Computed values

rev-vdW-DF2 run on SiO₂(101) (α-cristobalite, 4.9 single silanols/nm²), band of the O-H stretch of OH bonded to Si and Zr (one mode per cell) at the reacting site before the step Zr-O-H* + HfCl4 → Zr-O-HfCl3* + HCl (earlier: ZrCl4 binds at O-H and loses Cl as HCl, then H2O replaces the grafted group's Cl with OH, releasing HCl (three times)), cell covering 1.6 square nanometres (remark: such values missed their lab check in r2SCAN+rVV10) finished: vibrational frequency in the harmonic approximation = 3581 1/cm
PBEsol run on a-Si₃N₄ with 4.3 NH₂ sites/nm² and 4.3 NH sites/nm², band of the antisymmetric N-H stretch of NH2 bonded to Si (the higher in wavenumber of 2 such; one mode per cell) at the reacting site before the step N-H* + SiMe3(NMe2) → N-SiMe3* + HNMe2, cell covering 1.2 square nanometres (remark: such values missed their lab check in r2SCAN+rVV10; one small patch, and a learned potential made the glass) finished: vibrational frequency in the harmonic approximation = 3508 1/cm
HSE06 at r2SCAN's lattice run on wurtzite GaN (P63mc), P on N's site next to interstitial F, charge -1, Cs symmetry, local vibrational mode: the highest of 9, mostly of atoms other than the defect's F (remark: the structure may be metastable in r2SCAN) finished: vibrational frequency in the harmonic approximation = 810 1/cm
rev-vdW-DF2 run on clean (110) surface of molybdenum, band of the bend of CH bonded to two C and two Mo (mixed with the C-C stretch of CH bonded to two C and two Mo; C-C stretch of CH bonded to two C and Mo; the 5th highest in wavenumber of 7 such; one mode per cell) at the reacting site before the step C5H5* → C5H4* + H* (earlier: Cp is adsorbed alone), cell covering 1.1 square nanometres (remark: such values missed their lab check in r2SCAN+rVV10) finished: vibrational frequency in the harmonic approximation = 971 1/cm
r2SCAN+rVV10 run on a-InGaZnO₄ with 6.9 surface OH sites per nm², band of the Ga-O stretch of OH bonded to Ga (the lower in wavenumber of 2 such; one mode per cell) at the reacting site before the step O-GaMe2* + H2O → O-GaMe(OH)* + CH4 (earlier: GaMe3 binds at O-H and loses Me as CH4), cell covering 1.2 square nanometres (remark: such values missed their lab check in r2SCAN+rVV10; one small patch, and a learned potential made the glass) finished: vibrational frequency in the harmonic approximation = 629 1/cm, ω_harm (D in place of H) = 639 1/cm
rev-vdW-DF2 run on hydroxylated monoclinic HfO2(-111), with 2.3 terminal OH and 2.3 bridging OH per nm², band of the symmetric C-O stretch of O bonded to C and Hf (mixed with the C-C stretch of C bonded to C and two O; one mode per cell) at the reacting site after the step OH* + CF3COOH → O2CCF3* + H2O, 1.3 nm² cell (remark: such values missed their lab check in r2SCAN+rVV10; the product may have lower forms) finished: vibrational frequency in the harmonic approximation = 1411 1/cm
PBEsol run on otherwise H-passivated (110) surface of Si, band of the Si-H stretch of SiH bonded to Ge and two Si (one mode per cell) at the reacting site after the step SiH2Cl2(g) → SiH2Cl* + Cl* (at two bonded surface atoms (bare Si and bare Ge)), cell covering 1.3 square nanometres (remark: the product may have lower forms) finished: vibrational frequency in the harmonic approximation = 2089 1/cm
PBEsol run on clean (0001) surface of ruthenium, band of the C-O stretch of O bonded to C and Ru (2 modes per cell) at the reacting site after the step W(CO)5* → W(CO)4* + CO* (earlier: W(CO)6 dissociates at its bond to CO), cell covering 1.0 square nanometres (remark: such values missed their lab check in r2SCAN+rVV10; the product may have lower forms) finished: intensity-weighted band center in the harmonic approximation = 1496 1/cm